Within GFN1-xTB (tight binding), ZrSi7C8 (R3m, #160) is found to have a calculated minimum direct band gap of 1.064 eV.
NiNbS4 (P-6m2, #187) (+2.4% (0001) biaxial strain) was studied in PBE+D3(BJ), where its density of states N(E) averaged over approximately EF ± 0.2 eV equals 0.537 states/eV per atom, its strain energy per atom equals 12.51 meV atom⁻¹ and its average in-plane stress (tensile positive) equals 4.805 GPa.
Within DFT-PBEsol, KNaTiO3 (C2/c, #15) (+3% [010] uniaxial strain) (remark: doubtful) is found to have a me* of 3.66 m_e.
Within PW91, a two-dimensional crystal of CuAlI4 (biaxial strain ε∥ = +1%) is found to have a calculated minimum direct band gap of 0.823 eV.
Sc2AlP3 (P-6m2) was studied in SevenNet-l3i5 (machine-learned potential), where its atomic volume equals 18.2 Å3/atom.
Within DFT-PBEsol, Ge2SiN4 (Cc, #9) (-0.5% (001) biaxial strain) (remark: doubtful) is found to have a hole eff. mass (directional harmonic avg.) of 1.381 m_e.
Within DFT-PBE, LiSbTi2S6 (R3, #146) (remark: doubtful: the k-points may have missed a band edge, or a crossing of bands) is found to have a calculated band gap Eg of 0.54 eV.
Within DFT-PBEsol, Cr2ZrTiN4 (Pmm2, #25) is found to have a density of states N(E) averaged over approximately EF ± 0.2 eV of 0.262 states/eV per atom, a spin polarization P close to the Fermi level of -52.77 % and a maximum spin magnetic moment on a single atom of 2.244 μ_B.
Within PBE+D3(BJ), W3TaS8 (P-6m2, #187) is found to have a formation energy per atom of -0.99 eV atom⁻¹.
Within DFT-PBEsol, MgSiO3 (C2/m) (+3% biaxial strain in the (100) plane, other dimensions held) is found to have a calculated minimum direct band gap of 4.528 eV. In experiments on unstrained MgSiO3 (enstatite, Pbca), the band gap is 8.8 eV (300 K, normal-incidence specular reflectance).
pyrite-type OsS2 (Pa-3, #205) was studied in vdW-DF, where its bulk modulus B0 equals 165 GPa.
V6BiSb (P-6m2, #187) was studied in DFT-PBEsol, where its density of states N(E) averaged over approximately EF ± 0.2 eV equals 0.882 states/eV per atom.